PBE0-D3(BJ)//ωB97X-D3(BJ) gives HfHF2⁺ formation from gas-phase HfHF3 (e⁻ + HfHF3 → HfHF2⁺ + F + 2e⁻) (remark: not checked against measurements) a thermodynamic energy threshold E_thr at 0 K of 14.67 eV.
PBE0-D3(BJ)//ωB97X-D3(BJ) predicts that gas-phase C2H4⁺ formation via e⁻ + SiCl2(C2H4) → SiCl2 + C2H4⁺ + 2e⁻ (remark: not checked against measurements) has a thermodynamic energy threshold E_thr at 0 K of 11.37 eV.
PBE0-D3(BJ)//ωB97X-D3(BJ) gives the gas-phase dissociative electron attachment e⁻ + ScCl3(NHMe2) → ScCl3⁻ + HNMe2 (remark: not checked against measurements) a thermodynamic energy threshold E_thr at 0 K of -0.07 eV.
PBE0-D3(BJ)//ωB97X-D3(BJ) gives the gas-phase dissociative electron attachment e⁻ + Zr(OMe)4(CO) → Zr(OMe)4⁻ + CO (remark: not checked against measurements) a thermodynamic energy threshold E_thr at 0 K of 0.60 eV.
PBE0-D3(BJ)//ωB97X-D3(BJ) gives the gas-phase dissociative ionization e⁻ + CoI(CO) → Co(CO) + I⁺ + 2 e⁻ (remark: not checked against measurements; includes a large, rough spin-orbit shift) a thermodynamic energy threshold E_thr at 0 K of 13.96 eV.
CCSD(T)//ωB97X-D3(BJ) predicts that dissociative electron capture by InH yielding In⁻ + H in the gas phase (remark: not checked against measurements; an atom's spin-orbit lowering may be too small) has a thermodynamic energy threshold E_thr at 0 K of 2.16 eV.
r2SCAN-D4//ωB97X-D3(BJ) predicts that the ReCl2 + Cl⁺ + 2e⁻ channel in the electron ionization of gas-phase ReCl3 (remark: not checked against measurements) has a thermodynamic energy threshold E_thr at 0 K of 16.52 eV.
B2GP-PLYP-D3(BJ)//ωB97X-D3(BJ) gives the gas-phase dissociative electron attachment e⁻ + Mo(iPr)Cl5 → MoCl5⁻ + iPr (remark: not checked against measurements) a thermodynamic energy threshold E_thr at 0 K of -3.29 eV.
ωB97M-V//ωB97X-D3(BJ) gives the PF + F⁺ + 2e⁻ channel in the electron ionization of gas-phase PF2 (remark: not checked against measurements) a thermodynamic energy threshold E_thr at 0 K of 22.63 eV.
ωB97M-V//ωB97X-D3(BJ) predicts that the gas-phase dissociative ionization e⁻ + NbO(NH2)2 → NbO(NH2)⁺ + NH2 + 2 e⁻ (remark: not checked against measurements) has a thermodynamic energy threshold E_thr at 0 K of 11.37 eV.
ωB97M-V//ωB97X-D3(BJ) predicts that the InF2 + F⁺ + 2e⁻ channel in the electron ionization of gas-phase InF3 (remark: not checked against measurements) has a thermodynamic energy threshold E_thr at 0 K of 21.78 eV.
CCSD(T)//ωB97X-D3(BJ) predicts that dissociative electron attachment to gas-phase HfCl2(OH) forming OH⁻ and HfCl2 (remark: not checked against measurements; spin-contaminated) has a thermodynamic energy threshold E_thr at 0 K of 3.87 eV.
B2GP-PLYP-D3(BJ)//ωB97X-D3(BJ) predicts that the gas-phase dissociative ionization e⁻ + ReF6 → ReF5⁺ + F + 2 e⁻ (remark: not checked against measurements) has a thermodynamic energy threshold E_thr at 0 K of 14.19 eV.
r2SCAN-D4//ωB97X-D3(BJ) predicts that the reaction GeCl(NH2)2(g) + e⁻ → GeCl(NH2)⁺(g) + NH2⁻(g) + e⁻ (remark: not checked against measurements) has a thermodynamic energy threshold E_thr at 0 K of 10.31 eV.
r2SCAN-D4//ωB97X-D3(BJ) gives dissociative ionization of gaseous RhBr by electron impact to give Rh + Br⁺ + 2 e⁻ (remark: not checked against measurements; includes a large, rough spin-orbit shift; a ground state's spin is unsure; an atom's spin-orbit lowering may be too small) a thermodynamic energy threshold E_thr at 0 K of 14.96 eV.
B2GP-PLYP-D3(BJ)//ωB97X-D3(BJ) gives dissociative electron attachment to gas-phase ZrH3Cl yielding ZrH3⁻ + Cl (remark: not checked against measurements; a ground state's spin is unsure) a thermodynamic energy threshold E_thr at 0 K of 4.68 eV.
PBE0-D3(BJ)//ωB97X-D3(BJ) predicts that the gas-phase ion-pair formation e⁻ + AlH2(NMe2) → AlH(NMe2)⁺ + H⁻ + e⁻ (remark: not checked against measurements) has a thermodynamic energy threshold E_thr at 0 K of 9.61 eV.
ωB97M-V//ωB97X-D3(BJ) predicts that gas-phase AlH⁺ production via e⁻ + AlH(NH2) → AlH⁺ + NH2 + 2e⁻ (remark: not checked against measurements) has a thermodynamic energy threshold E_thr at 0 K of 11.12 eV.
CCSD(T)//ωB97X-D3(BJ) predicts that the gas-phase dissociative electron attachment e⁻ + SiH(OMe) → Si(OMe) + H⁻ (remark: not checked against measurements) has a thermodynamic energy threshold E_thr at 0 K of 2.46 eV.
CCSD(T)//ωB97X-D3(BJ) gives the gas-phase dissociative ionization e⁻ + IrF2(NH2) → IrF2⁺ + NH2 + 2 e⁻ (remark: not checked against measurements) a thermodynamic energy threshold E_thr at 0 K of 13.23 eV.
r2SCAN-D4//ωB97X-D3(BJ) predicts that the gas-phase electron-impact dissociative ionization ZnBr + e⁻ → Zn⁺ + Br + 2e⁻ (remark: not checked against measurements) has a thermodynamic energy threshold E_thr at 0 K of 11.31 eV.
ωB97M-V//ωB97X-D3(BJ) gives the gas-phase dissociative ionization e⁻ + SiCl(OMe) → Si(OMe)⁺ + Cl + 2 e⁻ (remark: not checked against measurements) a thermodynamic energy threshold E_thr at 0 K of 10.78 eV.
PBE0-D3(BJ)//ωB97X-D3(BJ) predicts that the fragmentation of an isolated GeH3(NiPr2) molecule into GeH3⁻ and NiPr2 upon electron attachment (remark: not checked against measurements) has a thermodynamic energy threshold E_thr at 0 K of 1.21 eV.
r2SCAN-D4//ωB97X-D3(BJ) gives the gas-phase dissociative ionization e⁻ + NiCl2(NH3) → NiCl2⁺ + NH3 + 2 e⁻ (remark: not checked against measurements; a ground state's spin is unsure) a thermodynamic energy threshold E_thr at 0 K of 12.52 eV.
PBE0-D3(BJ)//ωB97X-D3(BJ) predicts that the gas-phase ion-pair process e + InO2 → InO⁺ + O⁻ + e with the cation as an ion–neutral complex (remark: not checked against measurements) has a thermodynamic energy threshold E_thr at 0 K of 9.83 eV.
B2GP-PLYP-D3(BJ)//ωB97X-D3(BJ) gives the gas-phase ion-pair formation e⁻ + SiI(NMe2)2 → SiI(NMe2)⁺ + NMe2⁻ + e⁻ (remark: not checked against measurements) a thermodynamic energy threshold E_thr at 0 K of 9.70 eV.
r2SCAN-D4//ωB97X-D3(BJ) gives the gas-phase dissociative electron attachment e⁻ + HfCl3(SMe) → HfCl3 + SMe⁻ (remark: not checked against measurements) a thermodynamic energy threshold E_thr at 0 K of 2.11 eV.
PBE0-D3(BJ)//ωB97X-D3(BJ) predicts that the gas-phase dissociative electron attachment e⁻ + WHCl2 → WHCl⁻ + Cl (remark: not checked against measurements) has a thermodynamic energy threshold E_thr at 0 K of 3.06 eV.
CCSD(T)//ωB97X-D3(BJ) gives GaO⁺ formation from gas-phase GaO2 (e⁻ + GaO2 → GaO⁺ + O + 2e⁻) (remark: not checked against measurements) a thermodynamic energy threshold E_thr at 0 K of 13.11 eV.
ωB97M-V//ωB97X-D3(BJ) gives the gas-phase dissociative electron attachment e⁻ + WF4 → WF3 + F⁻ (remark: not checked against measurements; a ground state's spin is unsure) a thermodynamic energy threshold E_thr at 0 K of 2.17 eV.
r2SCAN-D4//ωB97X-D3(BJ) predicts that the gas-phase dissociative electron attachment e⁻ + Br2 → Br⁻ + Br (parent molecule: bromine) (remark: not checked against measurements) has a thermodynamic energy threshold E_thr at 0 K of -1.34 eV.
ωB97M-V//ωB97X-D3(BJ) predicts that the gas-phase dissociative ionization e⁻ + ZnMe(OPh) → Zn(OPh)⁺ + CH3 + 2 e⁻ (remark: not checked against measurements; a ground state's spin is unsure) has a thermodynamic energy threshold E_thr at 0 K of 10.79 eV.